Simulation summary

Formula & Symmetry & Case & Method & Computed minimum vertical band gap [eV] \\
\hline
AgBiSF2 & No. 63 & - & HSE03 & 3.597 \\
In4GaAs2Sb3 & Imm2 & (100) surface, 8.9 Å film & hybrid DFT (HSE06) & 1.198 \\
ordered In0.5Ga0.5F3(11-20) surface & No. 148 & 7.8 Å thick layer & DFT (LDA) & 3.245 \\
ordered Sn0.5Ge0.5Te & No. 8 & - & hybrid DFT (HSE06) & 0.336 \\